Compound  Space group  Theory  Formation energy [eV/atom]
rhombohedral Lu4RuAuAg2  R-3m, no. 166  DFT (PBEsol)  -0.54
rhombohedral SrNiV3O8  R-3m, no. 166  PBE+U  -2.41